the reaction Ru(cyclo[CCHCHCHCH])(Cp)* → Ru(Cp)* + cyclo[CCHCHCHCH]* on Ru(10-11); rev-vdW-DF2 (remark: this method missed its lab check); activation energy from the adsorbed reactant 0.61 eV
reaction TaH3(Cp)* → TaH2(Cp)* + H* on N-terminated ε-TaN(10-11); RPBE//rev-vdW-DF2; activation energy from the adsorbed reactant 0.57 eV
the reaction NbI2* → NbI* + I* on Si-terminated NbSi2(10-12); optB88-vdW//rev-vdW-DF2 (remark: the same calculation in rev-vdW-DF2 missed its lab check; the surface itself rearranges); activation energy from the adsorbed reactant 0.37 eV
reaction MoCp(CO)2(NO)* → MoCp(CO)2* + NO* on Mo(110); r2SCAN+rVV10//rev-vdW-DF2 (remark: the same calculation in rev-vdW-DF2 missed its lab check; an earlier saddle may be higher; it probably has a faster way to split); activation energy from the adsorbed reactant 0.51 eV; transition-state level on the energy profile, with the gas-phase reactant as zero -6.26 eV
dissociation of adsorbed CH2OH into adsorbed CHOH and adsorbed H on the Ru/Si-terminated (110) surface of CsCl-type RuSi; r2SCAN+rVV10//rev-vdW-DF2 (remark: the same calculation in rev-vdW-DF2 missed its lab check); activation energy from the adsorbed reactant 0.74 eV
bond scission in adsorbed NH2 yielding NH* + H* on the Si/Ti-terminated (131) plane of the C54 polymorph of TiSi2 (Miller indices for a < b < c); optB88-vdW//rev-vdW-DF2 (remark: the same calculation in rev-vdW-DF2 missed its lab check); activation energy from the adsorbed reactant 1.13 eV
SiFN(CH3)2* → SiN(CH3)2* + F* on the Si-terminated (10-11) surface of hexagonal MoSi2; r2SCAN+rVV10//rev-vdW-DF2 (remark: the same calculation in rev-vdW-DF2 missed its lab check); activation energy from the adsorbed reactant 0.96 eV
the reaction Al(CH3)F2* → Al(CH3)F* + F* on Rh(211); rev-vdW-DF2 (remark: this method missed its lab check); activation energy from the adsorbed reactant 0.98 eV; transition-state level on the energy profile, with the gas-phase reactant as zero -0.88 eV
CCC* dissociation into C2* and C* on Ir(111); r2SCAN+rVV10//rev-vdW-DF2 (remark: the same calculation in rev-vdW-DF2 missed its lab check); activation energy from the adsorbed reactant 1.03 eV
reaction AlH3(N(CH3)3)* → AlH3* + N(CH3)3* on Al/Sc-terminated Al3Sc(111) precovered with 16.4 Al per nm², periodic surface cell of 1.16 square nanometres; r2SCAN+rVV10//rev-vdW-DF2 (remark: the same calculation in rev-vdW-DF2 missed its lab check on clean surfaces' barriers; the surface itself rearranges; the layer rearranges into a lower form than its reference; only an estimate, as no saddle converged); activation energy from the adsorbed reactant 0.77 eV; transition-state level on the energy profile, with the gas-phase reactant as zero -0.50 eV; ΔΔE_TS (covered − clean, each vs. gas phase) 0.36 eV
reaction NiCp(NO)* → Ni(Cp)* + NO* on Si-terminated NiSi2(111); RPBE//rev-vdW-DF2; activation energy from the adsorbed reactant 0.41 eV; transition-state level on the energy profile, with the gas-phase reactant as zero 0.22 eV
reaction Ta((CH3)3CN)(N(CH3)2)3* → Ta(N(CH3)2)3* + (CH3)3CN* on Al-terminated Al3Ta(110); RPBE//rev-vdW-DF2 (remark: the reactant is unbound in this method, so this means little); activation energy from the adsorbed reactant 1.59 eV
the reaction SiF* → F* + Si* on Si-terminated MnP-type RhSi(011) (axes b < a < c); rev-vdW-DF2 (remark: this method missed its lab check); activation energy from the adsorbed reactant 0.62 eV
the reaction CH3C(CH2)OH* → CH3C(CH)OH* + H* on Co/Si-terminated CoSi2(110); RPBE//rev-vdW-DF2; activation energy from the adsorbed reactant 0.78 eV; transition-state level on the energy profile, with the gas-phase reactant as zero 0.45 eV
reaction Mo((CH3)3CNH)((CH3)3CN)(NH3)* → Mo((CH3)3CN)(NH3)* + (CH3)3CNH* on Mo/N-terminated β-Mo2N(001); r2SCAN+rVV10//rev-vdW-DF2 (remark: the same calculation in rev-vdW-DF2 missed its lab check; the program warned about an electronic state); activation energy from the adsorbed reactant 1.19 eV
reaction Ni(acac)2* → Ni(CH3C(O)CC(CH3)O)(acac)* + H* on Al/Ni-terminated NiAl(110) precovered with 1.2 acac per nm², 1.64 nm² cell, acac: acetylacetonate; rev-vdW-DF2 (remark: this method missed its lab check on clean surfaces' barriers); activation energy from the adsorbed reactant 1.59 eV; ΔΔE_TS (covered − clean, each vs. gas phase) -0.15 eV